Calculations on the reaction H2* → 2 H* on Ru(10-15) precovered with 1.8 dmbd per nm² (1.69 nm² cell, dmbd: 2,3-dimethylbutadiene) with RPBE//rev-vdW-DF2 (remark: no saddle was found on the path; the clean surface's cell may differ in width) yield a difference in the proposed energy profile's maximum, precovered minus clean surface, with the gas phase as energy zero of -0.05 eV.
Calculations on a vacancy of O next to a vacancy of O in α-quartz SiO2 in P3221 (net spin 0 μB at charge +2 and 1 μB at charge +1) with r2SCAN (remark: one charge is never the lowest (negative U); an unsure charge correction; such energies were too low in their lab check) yield a vertical transition energy for radiative electron capture, initial charge state +2 of 2.19 eV, a vertical photoionisation energy for electron release from charge state +1 of 5.53 eV, a vertical PL energy, valence band hole captured by the defect at q = +1 of 1.08 eV and a Franck-Condon photoionization energy for hole release from charge +2 of 4.41 eV.
Calculations on gaseous Al2(C17H32N3)2(OMe)2(Me)2 in the saturated vapor over solid Al2(C17H32N3)2(OMe)2(Me)2 (C17H32N3 has SMILES CCN(CC)C(=NC1CCCCC1)[N-]C1CCCCC1) (molecular crystal, space group C2/c, Z = 2 in the primitive cell) with rev-vdW-DF2 (remark: this method missed its lab check on differences between like compounds; melting and decomposition are ignored; this method overstates metal-organics' vapor pressures, on average over tenfold; this functional's sublimation energies depend on the pseudopotentials) yield a mole fraction in the saturated vapor at a total pressure of 1 Torr of 0.0024.
Calculations on a regular Si-Si bond near the Si$_4$O$_5$N$_2$/Si(001) interface with 2 H atoms added (1.0 Å on the silicon side of interface no. 1) with HISS (remark: one site in one model; one charge is only metastable; its rebonding leaves an atom further out short of a bond; the defect moves or rebonds away from this site; the same calculation in HSE06 missed its lab check) yield a defect level (+1/0) above E$_V$ of silicon of -0.48 eV.
With PBEsol on HSE06 geometries, we obtain for a $\mathrm{N_{O}}$-$\mathrm{Ge_{Al}}$ pair in sapphire (Al$_2$O$_3$) (charge +1, spin 1/2, about C1 symmetry, nucleus: Al with 5 O at 1.82 to 2.01 Å and 1 N at 2.10 Å, 2.1 Å from the atom with the most spin) a ²⁷Al quadrupolar coupling constant of 3.21 MHz and a Voronoi spin population of the atom of 0.013 electrons.
Calculations on an extra Ru atom in amorphous Y2O3 (charge +2, mean over cells' lowest sites) with r2SCAN (remark: this method missed its lab check; a learned potential made the glass) yield a nearest-neighbor distance of Ru of 1.92 angstrom.
Calculations on B on N's site next to O on N's site in h-BN in P63/mmc (at the measured lattice, charge 0, spin 1/2, about C1 symmetry, nucleus: N with 3 B at 1.44 to 1.45 Å, 3.25 Å from the atom with the most spin) with r²SCAN on HSE06 geometries (remark: in a test radical the isotropic part was over 25% off the all-electron value) yield an isotropic hyperfine parameter A$_{iso}$ of ¹⁴N of 3.94 MHz and a dipolar hyperfine coupling T of ¹⁴N (A∥ = A$_{iso}$ + 2T) of 0.96 MHz.
With ωB97M-V/SMD//B3LYP-D4, we obtain for the aqueous cleavage of the Si-O bond of Si(OH)$_3$-OB(OH)$_2$ (a cluster model of borosilicate glass) by OH⁻ with N(CH$_3$)$_4$⁺ (3 additional explicit water molecules, 1 M preassociated etchant, associative pathway) (remark: this method missed its lab check) an activation free energy at 25 °C (largest rise from the reactants or any earlier minimum) of 55.6 kJ mol⁻¹ and a base-10 logarithm of the per-bond Eyring rate in s⁻¹ at 25 °C and a pre-associated etchant concentration of 1 mol L⁻¹ of 3.1.